Calculated properties

With r2SCAN+rVV10, we obtain for the band of the Ge-Cl stretch of Cl bonded to Ge (one mode per cell) at the reacting site after the step SiH3Cl(g) → SiH3* + Cl* (at neighbouring atoms of two dimers in one row (bare Ge and bare Ge)) on Si(001)-(2×1) surface terminated with hydrogen except at the reaction site (2.4 nm² surface cell) (remark: not checked against measurements; this method's intensities are noisy on Si and Ge, and weak ones by twofold or more; the product may have lower forms) an infrared intensity (per cell, field normal to the surface) of 13 km/mol.

Calculations on the band of the N-H stretch of weakly hydrogen-bonded NH bonded to three Al (6 modes per cell) on AlN(101̄0) fully covered with Al–NH₂ and N–H groups (one adsorbate per top-layer Al or N) (0.9 nm² surface cell) with r2SCAN+rVV10 (remark: not checked against measurements) yield an infrared intensity (per cell, field normal to the surface) of 96 km/mol.

With rev-vdW-DF2, we obtain for the band of the O-H stretch of hydrogen-bonded OH bonded to Si (the higher in wavenumber of 2 such; one mode per cell) at the reacting site after the step O-H* + Hf(OMe)4 → O-Hf(OMe)3* + MeOH on hydroxylated (101) face of α-cristobalite SiO₂ with 4.9 OH nm⁻² present as single silanols (1.6 nm² surface cell) (remark: not checked against measurements; the product may have lower forms) an infrared intensity (per cell, field normal to the surface) of 300 km/mol.

With rev-vdW-DF2, we obtain for the band of the symmetric N-H stretch of weakly hydrogen-bonded NH2 bonded to Si (2 modes per cell) at the reacting site before the step N-H* + SiMe3Cl → N-SiMe2Cl* + CH4 on NH₂/NH-terminated β-Si₃N₄(0001) (6.0 NH₂ nm⁻², 6.0 NH nm⁻²) (1.5 nm² surface cell) (remark: not checked against measurements) an infrared intensity (per cell, field normal to the surface) of 0.0 km/mol.